Computed values

Compound	System	Functional	Remark	ΔEa,app (covered − clean), with gas-phase reference states [eV]
dissociation of adsorbed HCOOH into adsorbed CHOH and O on Mo(321) with 1.2 preadsorbed ethylbenzene molecules per nm²	1.67 nm² cell, PhEt: ethylbenzene	r²SCAN+rVV10//rev-vdW-DF2	the same calculation in rev-vdW-DF2 missed its lab check on clean surfaces' barriers; the clean surface's cell may differ in width	0.00